First-principles data

crystal	symmetry	method	result	experiment
Cu3Au-type InZr3	-	DFT-r2SCAN	Raman efficiency dS/dΩ of the most intense line 0 ×10⁻⁹ per cm per sr; differential Raman cross section per unit volume summed over all lines 0 ×10⁻⁹ per cm per sr	-
Ni3ZnC	Pm-3m	DFT-r2SCAN	Raman efficiency dS/dΩ of the most intense line 0 ×10⁻⁹ per cm per sr; differential Raman cross section per unit volume summed over all lines 0 ×10⁻⁹ per cm per sr	-
CsCl-type RhMg	-	DFT-r2SCAN	Raman efficiency dS/dΩ of the most intense line 0 ×10⁻⁹ per cm per sr; differential Raman cross section per unit volume summed over all lines 0 ×10⁻⁹ per cm per sr	-
rock salt lead telluride	Fm-3m	r2SCAN+rVV10 and r2SCAN	Raman efficiency dS/dΩ of the most intense line 0 ×10⁻⁹ per cm per sr; differential Raman cross section per unit volume summed over all lines 0 ×10⁻⁹ per cm per sr; average electronic contribution to the dielectric constant 23.45	electronic permittivity = 32.8 (low temperature)
beta1-ZnPd	-	DFT-r2SCAN	Raman efficiency dS/dΩ of the most intense line 0 ×10⁻⁹ per cm per sr; differential Raman cross section per unit volume summed over all lines 0 ×10⁻⁹ per cm per sr	-
scandium gallium carbide Sc3GaC	Pm-3m	DFT-r2SCAN	Raman efficiency dS/dΩ of the most intense line 0 ×10⁻⁹ per cm per sr; differential Raman cross section per unit volume summed over all lines 0 ×10⁻⁹ per cm per sr	-
rock-salt SrO	Fm-3m	DFT-r2SCAN	Raman efficiency dS/dΩ of the most intense line 0 ×10⁻⁹ per cm per sr; differential Raman cross section per unit volume summed over all lines 0 ×10⁻⁹ per cm per sr; average electronic contribution to the dielectric constant 3.52	electronic permittivity = 3.31 (square of refractive index)
zirconium rhodium boride ZrRh3B	Pm-3m	DFT-r2SCAN	Raman efficiency dS/dΩ of the most intense line 0 ×10⁻⁹ per cm per sr; differential Raman cross section per unit volume summed over all lines 0 ×10⁻⁹ per cm per sr	-
Ce-Ga compound Ce3Ga	Pm-3m	DFT-r2SCAN	Raman efficiency dS/dΩ of the most intense line 0 ×10⁻⁹ per cm per sr; differential Raman cross section per unit volume summed over all lines 0 ×10⁻⁹ per cm per sr	-
Rh-Hg compound RhHg2	P4/mmm	DFT-r2SCAN	Raman efficiency dS/dΩ of the most intense line 0 ×10⁻⁹ per cm per sr; differential Raman cross section per unit volume summed over all lines 0 ×10⁻⁹ per cm per sr	-
iron(II) oxide	C2/m	r2SCAN+U	Raman efficiency dS/dΩ of the most intense line 0 ×10⁻⁹ per cm per sr; differential Raman cross section per unit volume summed over all lines 0 ×10⁻⁹ per cm per sr	-
rock salt barium selenide	-	r2SCAN+rVV10 and r2SCAN	Raman efficiency dS/dΩ of the most intense line 0 ×10⁻⁹ per cm per sr; differential Raman cross section per unit volume summed over all lines 0 ×10⁻⁹ per cm per sr; average electronic contribution to the dielectric constant 4.80	electronic permittivity = 4.97 (rock-salt)
γ-titanium aluminide	P4/mmm	DFT-r2SCAN	Raman efficiency dS/dΩ of the most intense line 0 ×10⁻⁹ per cm per sr; differential Raman cross section per unit volume summed over all lines 0 ×10⁻⁹ per cm per sr	-
CsCl-type IrGa	Pm-3m	DFT-r2SCAN	Raman efficiency dS/dΩ of the most intense line 0 ×10⁻⁹ per cm per sr; differential Raman cross section per unit volume summed over all lines 0 ×10⁻⁹ per cm per sr	-
rock salt titanium nitride	-	DFT-r2SCAN	Raman efficiency dS/dΩ of the most intense line 0 ×10⁻⁹ per cm per sr; differential Raman cross section per unit volume summed over all lines 0 ×10⁻⁹ per cm per sr	-
L12 Rh3Sc	-	DFT-r2SCAN	Raman efficiency dS/dΩ of the most intense line 0 ×10⁻⁹ per cm per sr; differential Raman cross section per unit volume summed over all lines 0 ×10⁻⁹ per cm per sr	-
NaCl-type yttrium monoselenide	-	DFT-r2SCAN	Raman efficiency dS/dΩ of the most intense line 0 ×10⁻⁹ per cm per sr; differential Raman cross section per unit volume summed over all lines 0 ×10⁻⁹ per cm per sr	-
MnGa4	Im-3m	DFT-r2SCAN	Raman efficiency dS/dΩ of the most intense line 0 ×10⁻⁹ per cm per sr; differential Raman cross section per unit volume summed over all lines 0 ×10⁻⁹ per cm per sr	-
rock salt mercury telluride	-	r2SCAN+rVV10	Raman efficiency dS/dΩ of the most intense line 0 ×10⁻⁹ per cm per sr; differential Raman cross section per unit volume summed over all lines 0 ×10⁻⁹ per cm per sr	-
zirconium titanium nitride ZrTi3N	Pm-3m	DFT-r2SCAN	Raman efficiency dS/dΩ of the most intense line 0 ×10⁻⁹ per cm per sr; differential Raman cross section per unit volume summed over all lines 0 ×10⁻⁹ per cm per sr	-
nickel silicide Ni7Si	Fm-3m	DFT-r2SCAN	Raman efficiency dS/dΩ of the most intense line 0 ×10⁻⁹ per cm per sr; differential Raman cross section per unit volume summed over all lines 0 ×10⁻⁹ per cm per sr	-
B2 GaNi	-	DFT-r2SCAN	Raman efficiency dS/dΩ of the most intense line 0 ×10⁻⁹ per cm per sr; differential Raman cross section per unit volume summed over all lines 0 ×10⁻⁹ per cm per sr	-
iron aluminum germanide Fe2AlGe	P4/mmm	DFT-r2SCAN	Raman efficiency dS/dΩ of the most intense line 0 ×10⁻⁹ per cm per sr; differential Raman cross section per unit volume summed over all lines 0 ×10⁻⁹ per cm per sr	-
cubic NbBaO3	-	DFT-r2SCAN	Raman efficiency dS/dΩ of the most intense line 0 ×10⁻⁹ per cm per sr; differential Raman cross section per unit volume summed over all lines 0 ×10⁻⁹ per cm per sr	-
SrMg	Pm-3m	DFT-r2SCAN	Raman efficiency dS/dΩ of the most intense line 0 ×10⁻⁹ per cm per sr; differential Raman cross section per unit volume summed over all lines 0 ×10⁻⁹ per cm per sr	-
samarium indium nitride Sm3InN	Pm-3m	DFT-r2SCAN	Raman efficiency dS/dΩ of the most intense line 0 ×10⁻⁹ per cm per sr; differential Raman cross section per unit volume summed over all lines 0 ×10⁻⁹ per cm per sr	-
potarite (HgPd)	P4/mmm	DFT-r2SCAN	Raman efficiency dS/dΩ of the most intense line 0 ×10⁻⁹ per cm per sr; differential Raman cross section per unit volume summed over all lines 0 ×10⁻⁹ per cm per sr	-
scandium lead carbide Sc3PbC	Pm-3m	DFT-r2SCAN	Raman efficiency dS/dΩ of the most intense line 0 ×10⁻⁹ per cm per sr; differential Raman cross section per unit volume summed over all lines 0 ×10⁻⁹ per cm per sr	-
NbO-type tungsten mononitride	-	DFT-r2SCAN	Raman efficiency dS/dΩ of the most intense line 0 ×10⁻⁹ per cm per sr; differential Raman cross section per unit volume summed over all lines 0 ×10⁻⁹ per cm per sr	-